First-principles data

According to ωB97M-V//ωB97X-D3(BJ), the gas-phase dissociation WF5(OSiMe3)⁺ → WF5 + OSiMe3⁺ (rearranged) (remark: not checked against measurements) has a dissociation energy at 0 K of 0.52 eV. According to ωB97M-V//ωB97X-D3(BJ), the gas-phase dissociation InCl3(AsH3)⁺ (in loosely held pieces) → InCl3 + AsH3⁺ (remark: not checked against measurements; DFT may falsely share the charge between the ion's pieces) has a dissociation energy at 0 K of 0.75 eV. According to ωB97M-V//ωB97X-D3(BJ), the gas-phase dissociation AlMe2(NH3)⁺ → AlMe2 + NH3⁺ (remark: not checked against measurements) has a dissociation energy at 0 K of 6.18 eV. According to ωB97M-V//ωB97X-D3(BJ), the gas-phase reaction NH2OH⁻ (weakly bound complex) → HONH + H⁻ (parent molecule: hydroxylamine) (remark: not checked against measurements; the ion is at best metastable) has a dissociation energy at 0 K of 2.63 eV. According to ωB97M-V//ωB97X-D3(BJ), the gas-phase dissociation nPrCHO⁺ → CH2CHO + C2H5⁺ (parent molecule: butanal) (remark: not checked against measurements) has a dissociation energy at 0 K of 1.75 eV. According to ωB97M-V//ωB97X-D3(BJ), the gas-phase dissociation AlCl(NMe2)2⁺ → Al(NMe2)2⁺ + Cl (remark: not checked against measurements) has a dissociation energy at 0 K of 3.58 eV. According to ωB97M-V//ωB97X-D3(BJ), the gas-phase reaction ScOCl⁻ → ScCl + O⁻ (remark: not checked against measurements; a ground state's spin is unsure; spin-contaminated) has a dissociation energy at 0 K of 6.68 eV. At the ωB97M-V//ωB97X-D3(BJ) level, the gas-phase dissociation BCl3(OMe2)⁺ → BCl3 + Me2O⁺ (remark: not checked against measurements) shows a dissociation energy at 0 K of 0.44 eV. According to ωB97M-V//ωB97X-D3(BJ), the gas-phase dissociation NiCp(allyl)⁻ → NiCp⁻ + allyl (remark: not checked against measurements; a ground state's spin is unsure) has a dissociation energy at 0 K of 2.69 eV. According to ωB97M-V//ωB97X-D3(BJ), the gas-phase dissociation AlH(vinyl)⁺ → Al(vinyl)⁺ + H (remark: not checked against measurements) has a dissociation energy at 0 K of 3.13 eV. According to ωB97M-V//ωB97X-D3(BJ), the gas-phase dissociation Rh(MeCp)(C4H6)⁺ → Rh(MeCp)⁺ + 1,3-C4H6 (ligand: butadiene) (remark: not checked against measurements) has a dissociation energy at 0 K of 2.77 eV. According to ωB97M-V//ωB97X-D3(BJ), the gas-phase dissociation Ir(O2CH)3⁺ → Ir(O2CH)2 + O2CH⁺ (rearranged) (remark: not checked against measurements) has a dissociation energy at 0 K of 2.03 eV. At the ωB97M-V//ωB97X-D3(BJ) level, the gas-phase reaction ZrOBr⁻ → ZrO + Br⁻ (remark: not checked against measurements; spin-contaminated; a ground state's spin is unsure) shows a dissociation energy at 0 K of 2.44 eV. According to ωB97M-V//ωB97X-D3(BJ), the GeCl⁺ + O dissociation pathway of isolated GeOCl⁺ (remark: not checked against measurements) has a dissociation energy at 0 K of 1.73 eV. According to ωB97M-V//ωB97X-D3(BJ), the gas-phase dissociation GaCl3(AsH3)⁺ (in loosely held pieces) → GaCl2(AsH3) + Cl⁺ (remark: not checked against measurements; DFT may falsely share the charge between the ion's pieces) has a dissociation energy at 0 K of 7.69 eV. At the ωB97M-V//ωB97X-D3(BJ) level, the gas-phase dissociation In(MeCp)Me2⁺ → InMe2⁺ + MeCp (remark: not checked against measurements) shows a dissociation energy at 0 K of 1.19 eV. At the ωB97M-V//ωB97X-D3(BJ) level, the dissociation of SnCl2I2⁻ into SnCl2I⁻ and I in the gas phase (remark: not checked against measurements) shows a dissociation energy at 0 K of 0.97 eV. According to ωB97M-V//ωB97X-D3(BJ), the SiOF⁺ + Br dissociation pathway of isolated SiOFBr⁺ (remark: not checked against measurements) has a dissociation energy at 0 K of 2.83 eV. At the ωB97M-V//ωB97X-D3(BJ) level, ZrI⁻ → I⁻ + Zr (gas phase) (remark: not checked against measurements; an atom's spin-orbit lowering may be too small) shows a dissociation energy at 0 K of 1.45 eV. According to ωB97M-V//ωB97X-D3(BJ), PS⁻ → S⁻ + P (gas phase) (remark: not checked against measurements) has a dissociation energy at 0 K of 3.96 eV. According to ωB97M-V//ωB97X-D3(BJ), the gas-phase dissociation NiCp⁺ → Ni⁺ + Cp (remark: not checked against measurements; unsure, as CCSD(T) disagrees) has a dissociation energy at 0 K of 3.51 eV. At the ωB97M-V//ωB97X-D3(BJ) level, the gas-phase dissociation BCl(NEt2)⁺ → B(NEt2) + Cl⁺ (remark: not checked against measurements) shows a dissociation energy at 0 K of 10.66 eV. At the ωB97M-V//ωB97X-D3(BJ) level, gas-phase decomposition of the WF5(NCO)⁻ anion to NCO⁻ and neutral WF5 (remark: not checked against measurements) shows a dissociation energy at 0 K of 3.51 eV. According to ωB97M-V//ωB97X-D3(BJ), the gas-phase dissociation B(iPr)Cl2⁻ → B(iPr)Cl + Cl⁻ (remark: not checked against measurements) has a dissociation energy at 0 K of 1.77 eV. At the ωB97M-V//ωB97X-D3(BJ) level, the gas-phase dissociation AlF3(OMe2)⁻ (in loosely held pieces) → AlF2(OMe2) + F⁻ (remark: not checked against measurements; the ion is at best metastable; a dipole-bound anion wouldn't show in this basis) shows a dissociation energy at 0 K of 3.43 eV. According to ωB97M-V//ωB97X-D3(BJ), the gas-phase dissociation TaBr5⁻ → TaBr4⁻ + Br (remark: not checked against measurements) has a dissociation energy at 0 K of 3.39 eV. At the ωB97M-V//ωB97X-D3(BJ) level, the gas-phase dissociation TiCl3(NEtMe)⁺ → TiCl3 + NEtMe⁺ (rearranged) (remark: not checked against measurements; the ion is at best metastable) shows a dissociation energy at 0 K of -0.56 eV. At the ωB97M-V//ωB97X-D3(BJ) level, the dissociation of NiI2⁻ into NiI⁻ and I in the gas phase (remark: not checked against measurements; a ground state's spin is unsure) shows a dissociation energy at 0 K of 4.30 eV. At the ωB97M-V//ωB97X-D3(BJ) level, the gas-phase dissociation Mo(NtBu)⁺ → Mo + NtBu⁺ (rearranged) (remark: not checked against measurements; unsure, as CCSD(T) disagrees) shows a dissociation energy at 0 K of 3.34 eV. According to ωB97M-V//ωB97X-D3(BJ), the gas-phase dissociation MgHCl⁻ → MgCl + H⁻ (remark: not checked against measurements) has a dissociation energy at 0 K of 2.69 eV. At the ωB97M-V//ωB97X-D3(BJ) level, the gas-phase dissociation MoO(OMe)⁻ → MoO + OCH3⁻ (remark: not checked against measurements) shows a dissociation energy at 0 K of 4.04 eV. According to ωB97M-V//ωB97X-D3(BJ), the unimolecular decomposition TiCl3(NC4H8)⁻ → NC4H8 + TiCl3⁻ in vacuum (ligand: pyrrolidino) (remark: not checked against measurements) has a dissociation energy at 0 K of 3.01 eV.